Computed values

Within DFT (r2SCAN), the Cu-Zr compound CuZr [No. 63] (under biaxial strain of +3% in the (100) plane) is found to have an a-axis length of 3.132 Å, a unit-cell edge length b of 10.77 Å, a cell length c of 4.237 Å, a crystallographic density Dx of 7.190 g/cm3, a mean distance to the closest neighbouring atom of 2.685 Å and a shortest Cu–neighbor distance in the first coordination shell of 2.593 Å. Experimentally, unstrained CuZr (amorphous) has a density of 7.3 g/cm³.
Within GFN1-xTB (tight binding), W2MoNbS8 (tungsten molybdenum niobium sulfide) [No. 187] (remark: without LO-TO splitting) is found to have a top zone-centre optical mode of 441 cm⁻¹.